According to DFT (r2SCAN), orthorhombic Pd₈Co₅S₁₄ in C222 (remark: the magnetic order is undecided) has a net spin moment of 0.1 μB per atom.